DFT results

A cobalt-on-zinc substitution in wurtzite zinc monoxide (charge 0, spin 3/2, about C3v symmetry, nucleus: Zn with 4 O at 1.97 to 1.98 Å, 3.21 Å from the atom with the most spin, mean of 3 alike) was studied in DD-PBE0 on HSE06 geometries (remark: the isotropic part lacks core polarization), where its isotropic hyperfine coupling constant of ⁶⁷Zn equals 0.39 MHz and its ⁶⁷Zn dipolar hyperfine coupling T (A∥ = a<sub>iso</sub> + 2T) equals 0.15 MHz.